Calculated properties

With hybrid DFT (HSE06), we obtain for an O vacancy with added F near the interface of amorphous HfO2 on amorphous In2O3 (2.0 Å into the amorphous HfO2 from interface 1) (remark: one site in one model; a lower structure may be missing; not checked against measurements) a fluorine binding energy with respect to interstitial F 5.1 Å into amorphous HfO2 (positive = bound), Fermi level at the valence-band maximum of amorphous In2O3 of 2.17 eV, a F binding energy relative to interstitial F 5.1 Å into a-HfO2, positive if bound, EF at midgap of a-In2O3 of 2.17 eV and a binding energy versus interstitial F 5.1 Å into amorphous HfO2, positive if bound, n-type limit with EF at the a-In2O3 CBM of 2.17 eV.